DFT results

The reaction HCl(g) → HCl(surface, split or whole) on Ge(110), with one H on each top Ge atom, after adsorbing 1.5 HCl per nm² (1.36 nm² cell) was studied in r2SCAN+rVV10 (remark: this method missed its lab check on metals; a rebuilt layer, which a real surface needn't reach), where its mean energy of reaction for building up this coverage from zero equals -0.30 eV and its mean differential reaction energy over the coverage step from 0.7 per nm² to this coverage equals -0.42 eV.

Within RPBE//r2SCAN+rVV10, the reaction H2S(g) → S(surface) + H2(g) on Ru(10-10) slab, initially bare, with S surface coverage of 1.1 atoms per square nanometre (surface unit cell of 0.92 nm²) (remark: r2SCAN+rVV10 missed its lab check; r2SCAN+rVV10's magnetism here may be an artefact) is found to have a mean energy of reaction for building up this coverage from zero of -2.25 eV.

The reaction 1/2 O2(g) → O(surface) on initially bare RuAl(110), after adsorbing 12.0 O per nm² (1.00 nm² cell) was studied in rev-vdW-DF2//r2SCAN+rVV10 (remark: r2SCAN+rVV10 missed its lab check; a rebuilt layer, which a real surface needn't reach; r2SCAN+rVV10's magnetism here may be an artefact), where its mean differential reaction energy over the coverage step from 8.0 per nm² to this coverage equals -3.83 eV.

Within r2SCAN+rVV10, the reaction HBr(g) → Br(surface) + 1/2 H2(g) on Rh(111) slab, initially bare, with Br surface coverage of 4.0 atoms per square nanometre (surface unit cell of 0.75 nm²) (remark: this method missed its lab check; r2SCAN+rVV10's magnetism here may be an artefact) is found to have a mean energy of reaction for building up this coverage from zero of -1.88 eV.

Within RPBE//r2SCAN+rVV10, the reaction 1/2 O2(g) → O(surface) on rearranged bare-surface C54-TiSi2(001) with 7.7 O atoms per nm² adsorbed (surface unit cell of 1.57 nm²) (remark: not checked against measurements; a rebuilt layer, which a real surface needn't reach) is found to have a mean energy of reaction for building up this coverage from zero of -3.53 eV and a mean differential reaction energy over the coverage step from 5.1 per nm² to this coverage of -3.50 eV.

The reaction HF(g) → HF(surface, split or whole) on HF-covered fluorinated anatase TiO2(001) (4.7 terminal F and 0.8 adsorbed HF per nm²) (surface unit cell of 1.28 nm²) was studied in rev-vdW-DF2//r2SCAN+rVV10 (remark: not checked against measurements; a rebuilt layer, which a real surface needn't reach), where its mean energy of reaction for building up this coverage from zero equals -0.89 eV.

The reaction HF(g) → HF(surface, split or whole) on tetragonal SrTiO3(001) with a TiO2 top layer, initially bare, after 9.9 HF per nm² are adsorbed (surface unit cell of 1.21 nm²) was studied in HSE06//r2SCAN+rVV10 (remark: not checked against measurements; a rebuilt layer, which a real surface needn't reach), where its mean energy of reaction for building up this coverage from zero equals -1.49 eV and its mean differential reaction energy over the coverage step from 7.4 per nm² to this coverage equals -1.05 eV.

The reaction N(surface) + 3/2 F2(g) → 3 F(surface) + 1/2 N2(g) on initially bare GaN(10-10), after replacing 1.0 N per nm² by 3 F each (0.99 nm² cell) was studied in rev-vdW-DF2//r2SCAN+rVV10 (remark: not checked against measurements), where its mean energy of reaction for building up this coverage from zero equals -11.09 eV.

Within r2SCAN+rVV10, the reaction 1/2 Cl2(g) → Cl(surface) on initially unpassivated AlN(10-10) with chlorine adsorbed to an areal density of 8.6 atoms/nm² (surface unit cell of 0.93 nm²) (remark: not checked against measurements; a rebuilt layer, which a real surface needn't reach) is found to have a mean energy of reaction for building up this coverage from zero of -1.98 eV and a mean differential reaction energy over the coverage step from 6.5 per nm² to this coverage of -0.86 eV.

The reaction 1/2 O2(g) → O(surface) on diamond(100)-(2×1), with one H on each dimer atom, after adsorbing 1.0 O per nm² (surface unit cell of 1.01 nm²) was studied in RPBE//r2SCAN+rVV10 (remark: r2SCAN+rVV10 missed its lab check on metals; a rebuilt layer, which a real surface needn't reach), where its mean energy of reaction for building up this coverage from zero equals -1.10 eV.

Within RPA@PBEsol//r2SCAN+rVV10, the reaction HCl(g) → HCl(surface, split or whole) on HCl-adsorbed Cu2O(111) (surface density 14.5 HCl nm⁻², no preadsorbed species) (surface unit cell of 1.24 nm²) (remark: not checked against measurements; a rebuilt layer, which a real surface needn't reach) is found to have a mean energy of reaction for building up this coverage from zero of -1.12 eV.

The reaction O(surface) + F2(g) → 2 F(surface) + 1/2 O2(g) on surface obtained from bare rutile GeO2(110) by removing 2.8 O per nm² and incorporating 2 F for every O lost (surface unit cell of 1.07 nm²) was studied in HSE06//r2SCAN+rVV10 (remark: not checked against measurements; sensitive to the slab's thickness), where its mean energy of reaction for building up this coverage from zero equals -4.50 eV.

The reaction H2O(g) → O(surface) + H2(g) on initially unpassivated GaAs(110) with oxygen adsorbed to an areal density of 2.2 atoms/nm² (surface unit cell of 1.35 nm²) was studied in RPBE//r2SCAN+rVV10 (remark: r2SCAN+rVV10 missed its lab check on metals; a rebuilt layer, which a real surface needn't reach), where its mean energy of reaction for building up this coverage from zero equals 0.17 eV.

Within r2SCAN+rVV10, the reaction 1/2 Cl2(g) → Cl(surface) on Au(111) slab, initially bare, with Cl surface coverage of 1.1 atoms per square nanometre (surface unit cell of 0.87 nm²) (remark: this method missed its lab check) is found to have a mean energy of reaction for building up this coverage from zero of -1.34 eV.

Within r2SCAN+rVV10, the reaction HF(g) → F(surface) + 1/2 H2(g) on 4H polytype SiC(11-20), adsorbed F coverage 11.2 nm⁻² on the initially clean surface (surface unit cell of 1.07 nm²) (remark: this method missed its lab check on metals; a rebuilt layer, which a real surface needn't reach) is found to have a mean energy of reaction for building up this coverage from zero of -1.79 eV.

Within r2SCAN+rVV10, the reaction O(surface) + Br2(g) → 2 Br(surface) + 1/2 O2(g) on initially bare bixbyite Y2O3(111), after replacing 0.5 O per nm² by 2 Br each (1.94 nm² cell) (remark: not checked against measurements) is found to have a mean energy of reaction for building up this coverage from zero of -2.62 eV.

The reaction 1/2 O2(g) → O(surface) on initially bare Si-Co-Si-trilayer-terminated CoSi2(111) after adsorption of 12.8 O per nm² (surface unit cell of 1.10 nm²) was studied in rev-vdW-DF2//r2SCAN+rVV10 (remark: not checked against measurements; a rebuilt layer, which a real surface needn't reach), where its mean energy of reaction for building up this coverage from zero equals -3.94 eV and its mean differential reaction energy over the coverage step from 8.2 per nm² to this coverage equals -4.44 eV.

Within RPBE//r2SCAN+rVV10, the reaction OH(surface) + HCl(g) → Cl(surface) + H2O(g) on hydroxylated monoclinic ZrO2(001), with 7.5 bridging OH per nm², after replacing 1.9 OH per nm² by Cl (1.07 nm² cell) (remark: not checked against measurements) is found to have a mean energy of reaction for building up this coverage from zero of 0.05 eV and a mean differential reaction energy over the coverage step from 0.9 per nm² to this coverage of 0.06 eV.

The reaction 1/2 I2(g) → I(surface) on initially unpassivated, dimerized silicon (100) in the buckled p(2×2) structure, after adsorbing 13.5 iodine atoms per nm² (surface unit cell of 1.18 nm²) was studied in (RPA+rSE)@PBEsol//r2SCAN+rVV10 (remark: r2SCAN+rVV10 missed its lab check on metals; a rebuilt layer, which a real surface needn't reach), where its mean energy of reaction for building up this coverage from zero equals -1.04 eV.

Within rev-vdW-DF2//r2SCAN+rVV10, the reaction N(surface) + 3 HBr(g) → 3 Br(surface) + NH3(g) on initially bare β-Si3N4(10-10), after replacing 3.0 N per nm² by 3 Br each (1.32 nm² cell) (remark: not checked against measurements; a rebuilt layer, which a real surface needn't reach; this coverage is unstable against its neighbours, or a lower structure was missed) is found to have a mean energy of reaction for building up this coverage from zero of -3.61 eV and a mean differential reaction energy over the coverage step from 2.3 per nm² to this coverage of -0.81 eV.

The reaction O(g) → O(surface) on initially bare Ag(111), after adsorbing 4.6 O per nm² (0.86 nm² cell) was studied in RPBE//r2SCAN+rVV10 (remark: r2SCAN+rVV10 missed its lab check; a rebuilt layer, which a real surface needn't reach), where its mean energy of reaction for building up this coverage from zero equals -2.97 eV.

Within RPBE//r2SCAN+rVV10, the reaction Br(g) → Br(surface) on initially unpassivated InP(110) with bromine adsorbed to an areal density of 2.7 atoms/nm² (surface unit cell of 1.47 nm²) (remark: r2SCAN+rVV10 missed its lab check on metals; a rebuilt layer, which a real surface needn't reach) is found to have a mean energy of reaction for building up this coverage from zero of -2.45 eV.

The reaction F(g) → F(surface) on F adsorbed on clean cubic TaN(100), coverage 10.4 nm⁻² (surface unit cell of 0.77 nm²) was studied in rev-vdW-DF2//r2SCAN+rVV10 (remark: not checked against measurements; r2SCAN+rVV10's magnetism here may be an artefact; the starting surface has a lower form), where its mean energy of reaction for building up this coverage from zero equals -5.59 eV.